DFT results

W(110)/wz-Al0.75Y0.25N(0001)/W(110) heterostructure under short-circuit conditions, 8 layers of cations, ordered alloy, minority-cation zigzag chains, bcc W electrode at the film's in-plane lattice constant, monodomain by PBEsol on r2SCAN+rVV10 geometries (remark: the same calculation in HSE06 missed its lab check; the electrode is strained by up to 5.4%; an interface reacted) -> conduction-band offset from the electrode Fermi level (P away from the interface) 0.48 eV, n-type Schottky barrier with polarisation pointing towards the interface 1.26 eV, hole injection barrier at the electrode from which the polarization points away 2.25 eV, Schottky barrier for holes ΦBp (P toward the contact) 1.47 eV
amorphous mixed oxide of indium, gallium and zinc in the atomic proportions 3:1:1, O atom (bonded to 3 In, 1 Ga and 1 Zn; to 1 In, 1 Ga and 1 Zn without the defect; 3.82 Å from the defect) at an O vacancy (charge +2; the missing O was bonded to 1 In, 1 Ga and 1 Zn; nearest metals In at 2.1 Å, Ga at 2.1 Å, Zn at 2.4 Å, In at 3.2 Å and Ga at 3.3 Å) by LAK on r2SCAN geometries (remark: such values missed their lab check; a learned potential made the glass; the sign means little, as η is near 1) -> ¹⁷O quadrupolar coupling constant C_Q -2.56 MHz
low-density non-crystalline InGaZnO4 (mass density 4.75 g/cm³), O atom (bonded to 2 Ga and 1 Zn; 3.58 Å from the defect) at interstitial H (charge +1; as a hydroxyl; nearest metals Ga at 2.4 Å, Zn at 2.6 Å, In at 2.7 Å, Ga at 3.2 Å and Zn at 3.3 Å) by r2SCAN (remark: not checked against measurements; a learned potential made the glass; includes a lasting rearrangement of the glass; without the cell's charged background, about 0.2 eV higher per unit of positive charge; with the core hole its sign may differ) -> O 1s XPS binding energy shift (initial-state approximation) referenced to the mean of all O sites in the defect-free film -0.04 eV, initial-state ΔBE(O 1s) vs. the same atom without the defect -0.28 eV
hexagonal 2H-WSe2 (P63/mmc) with Se sites 1% occupied by Sb (3.2×10²⁰ dopants/cm³), bulk layered structure, periodically repeated neutral impurities, r2SCAN+rVV10 lattice of the pure host, spin-orbit coupling not included by LAK on r2SCAN+rVV10 geometries (remark: the same calculation in HSE06 missed its lab check) -> theoretical energy gap change due to doping, between the band edges of host character -0.031 eV
O-deficient site (V_O) with 2 F added, close to the a-La2O3/a-SiO2 interface, 1.8 Å from interface 1 on the amorphous La2O3 side by HISS (remark: one site in one model; includes a wider rearrangement of the stack; not checked against measurements) -> total detachment energy of 2 F to free atoms at unchanged charge state 0 14.41 eV, total binding energy with respect to 2 isolated F atoms (positive = stable), Fermi level at the a-La2O3 conduction band edge 14.41 eV
reactant complex of the gas-phase protolysis Ir(acac)(cod) + (CH3)2NNH2 → Ir(CH3N(CH3)NH)(cod) + Hacac, singlet; Hacac: acetylacetone (enol), acac: acetylacetonate, cod: 1,5-cyclooctadiene by PW6B95-D3(BJ)//ωB97X-D3(BJ) (remark: not checked against measurements) -> relative enthalpy at 298 K (vs. separated reactants) -17.2 kJ/mol
hydroxylated (101) face of α-cristobalite SiO2 with 4.9 OH nm⁻² present as single silanols, band of the Si-O stretch of OH bonded to Si (mixed with the motion of the slab's own bonds; bend of OH bonded to Si; the higher in wavenumber of 2 such; 6 modes per cell) at the reacting site after the step Hf-O-H* + ZrCl4 → Hf-O-ZrCl3* + HCl (earlier: HfCl4 binds at O-H and loses Cl as HCl, then H2O replaces the grafted group's Cl with OH, releasing HCl (three times)), lateral cell size 1.6 nm² by rev-vdW-DF2 (remark: the product may have lower forms) -> mean bond distance of the stretching bonds 1.632 Å
2H-MoSe2, Sc incorporated on the Mo sublattice by DD-RSH-CAM (remark: less sure for a partly filled d or f shell; a charge may not be stable; this method missed its lab check) -> (2−/3−) charge transition level above the VBM 1.36 eV, (2−/3−) charge transition level below the CBM 0.03 eV
the reaction Rh(acac)(cod)* → Rh(CH3C(O)CHC(CH2)O)(cod)* + H* on Rh(111) precovered with 7.6 O per nm², 1.57 nm² cell, acac: acetylacetonate, cod: 1,5-cyclooctadiene by harmonic transition-state theory on optB88-vdW//rev-vdW-DF2 (remark: the same calculation in rev-vdW-DF2 missed its lab check on clean surfaces' barriers; the layer rearranges into a higher form than its reference, and a lower one may exist; the layer has a lower arrangement that the search missed; the search may have missed a lower arrangement of the layer; may be too fast, as any rise to the separated fragments isn't counted) -> log10 of the forward rate coefficient in s⁻¹ at 200 °C 1.6, log10 of the forward rate coefficient in s⁻¹ at 300 °C 3.4, log10 of the forward rate coefficient in s⁻¹ at 400 °C 4.6
monoclinic ZrO2(-111) hydroxylated with 4.5 bridging OH/nm², recoil ejection of Zr from the surface, PKA: Zr with 6 Zr–O bonds to the surface, depth from topmost atom: 2.05 Å, direction: outward normal, cell: 1.33 nm², temperature: 0 K by PBEsol on r2SCAN geometries (remark: not checked against measurements; the free atom's calculated spin isn't the real one's) -> energy to remove a neutral Zr atom to infinity without relaxation 24.10 eV
mixed adlayer of H2S, SH and H on sphalerite-structure ZnS(110), formed by adsorbing one molecule per top-layer Zn and dissociating a third of the molecules, band of the S-H stretch of weakly hydrogen-bonded SH2 bonded to Zn (the highest in wavenumber of 4 such; one mode per cell), lateral cell size 1.2 nm² by r2SCAN+rVV10 (remark: rough for a hydrogen-bonded group) -> anharmonic frequency (Morse estimate) 2305 cm^-1
the gas-phase protolysis Rh(OH)2Cl + H2O → Rh(OH)3 + HCl by transition-state theory with Eckart tunneling on ωB97M-V//ωB97X-D3(BJ) (remark: this method missed its lab check on rates) -> base-10 logarithm of the high-pressure-limit probability of reaction per collision at 100 °C -11.8, base-10 logarithm of the high-pressure-limit probability of reaction per collision at 200 °C -10.1, base-10 logarithm of the high-pressure-limit probability of reaction per collision at 300 °C -9.0, base-10 logarithm of the high-pressure-limit probability of reaction per collision at 400 °C -8.2
TiAlN2 (I41/amd, tetragonal), carbon trapped by the aluminum vacancy, C with 1 N in its first shell, host N relaxed away from lattice positions, Al vacancy formation included, chemical potentials from diamond and elemental Al by RPBE on rescaled r2SCAN geometries (remark: not checked against measurements; a site further from the vacancy may bind it more) -> heat of solution without zero-point correction 5.20 eV
amorphous mixed oxide of indium, gallium and zinc in the atomic proportions 1:3:6, H atom (of a hydroxyl; nearest O at 1.018 and 1.53 Å; its O has Ga at 1.86 Å (which has 4 O), Zn at 1.97 Å (4 O)) at interstitial H (charge +1; as a hydroxyl; nearest metals Ga at 2.2 Å, Zn at 2.3 Å, Zn at 2.3 Å, Zn at 2.7 Å and Zn at 2.8 Å) by LAK on r2SCAN geometries (remark: such values missed their lab check, which had only other elements; a learned potential made the glass; includes a lasting rearrangement of the glass) -> NQCC C_Q for ²H 0.145 MHz, EFG tensor asymmetry 0.24
V_O with extra N near the Al2O3-on-4H-SiC(0001) interface, a-Al2O3, 0.8 Å from interface 1 with the Si-terminated (0001) face of 4H-SiC by HSE06 (remark: one site in one model; this method missed its lab check) -> isotropic HFCC (14N) of the atom with the largest spin population, charge state 0 30.2 MHz
HfZrO4 (Pc), W on Hf's site next to Y on Hf's site, polar orthorhombic phase, Hf and Zr in alternate (001) planes, charge 0, spin 1/2, about C1 symmetry, nucleus: Zr with 7 O at 2.03 to 2.27 Å, 3.49 Å from the atom with the most spin by HSE06 -> local spin population from Voronoi analysis 0.003 electrons, atomic s spin population ρs (PAW sphere) 0.001 electrons, integrated d spin density inside the atomic PAW sphere 0.002 electrons
clean GaAs(110) surface with an adsorbed Cu_4 cluster, lowest-energy geometry found, no chemical reaction with the support by r2SCAN+rVV10 (remark: this method missed its lab check; an atom lies within the surface; includes a change of depth between the clusters; the intact adatom is only metastable; rests on an intact structure that is metastable against reacting with the surface) -> reaction energy for cluster(N) → cluster(N−1) + isolated adatom, all adsorbed 1.22 eV
wurtzite-structure GaN with 33.3% of its cation sites occupied by Gd, film orientation (0001), biaxial strain +2%, one Ga32Gd16N48 SQS, switching path: uniform, via layered hexagonal by HSE06 on r2SCAN+rVV10 geometries (remark: 4f levels left out) -> theoretical E_gap (at the transition state) 2.3 eV
amorphous In-Ga mixed oxide with a molar In-to-Ga ratio of 3:1, O atom (bonded to 4 In at 2.15 to 2.43 Å), no defects, quench #5 by r2SCAN with semicore states (remark: such values missed their lab check; a learned potential made the glass) -> ¹⁷O quadrupolar coupling constant C_Q -3.12 MHz
Hf-N cleavage by F⁻(aq) in Hf(OH)3-NHHf(OH)3 (oxidized Hf nitride surface, cluster model), 3 extra explicit H2O, [etchant] = 1 M, incoming ligand coordinates to the metal first by LC-ωPBE-D3(BJ)/SMD//B3LYP-D4 (remark: this method missed its lab check; includes the metal's uptake of water; the metal may hold too few waters; forms with a further bridge, which can be much lower, were left out) -> free energy of the second transition state (Hf–N bond breaking) relative to the isolated reactants at 25 °C -129.8 kJ/mol
GaAl3P4 (P-43m), interstitial Ni, an ordered alloy by r2SCAN -> Bader charge of the Ni atom in charge state +2 0.36 e, Bader charge of the Ni atom in charge state +1 0.20 e, Bader charge of the Ni atom in charge state 0 -0.05 e
perovskite-type SrHfO3 in which cerium replaces 1 of the hafnium atoms in 8 formula units, SG P-1, σij = 0, pseudocubic a ≤ b ≤ c by PBEsol on r2SCAN+rVV10 geometries (remark: not checked against measurements) -> average Born effective charge of Ce along the a axis 5.25 e, average Z*bb(Ce) 5.21 e, mean Z*cc(Ce) 5.32 e, average Born effective charge of O along the a axis -2.72 e, average Z*bb(O) -2.74 e, mean Z*cc(O) -2.73 e
monoclinic (P21/c) ZrO2 with Ba on 3.12% of the cation sites and Mo on 3.12% of the cation sites, stress-free, one quasi-random Zr30BaMoO64 cell by PBEsol -> mean static dielectric constant at fixed strain 22.5, smallest principal value of εr^S (static) 18.2, ε2^S (static, ε1^S ≤ ε2^S ≤ ε3^S, principal values) 23.6, highest principal static k value at fixed strain 25.7
amorphous mixed oxide of indium, gallium and zinc in the atomic proportions 1:4:1, Ga atom (with a share of the trapped electrons; neighbours O at 1.79, 1.99 and 2.15 Å; nearest metal In at 2.63 Å; 1.9 Å from the defect) at an O vacancy holding one H (charge -1; as H on metal; the missing O was bonded to 1 In and 2 Ga; nearest metals In at 1.7 Å, Ga at 1.9 Å, Ga at 1.9 Å, Ga at 3.2 Å and Ga at 3.6 Å) by LAK ΔSCF on r2SCAN geometries (remark: not checked against measurements; a learned potential made the glass; metals trap two of the electrons, and in HSE06 such forms are almost never as stable as charge +1; without the cell's charged background, about 0.2 eV higher per unit of positive charge) -> core-electron binding energy shift ΔCEBE of Ga 2p from the Ga mean in the defect-free film -0.60 eV